With GGA-PBEsol, we obtain for CuAg2Li3 (#38) (-3% biaxial strain parallel to (001)) an average volume per atom of 14 Å^3/atom.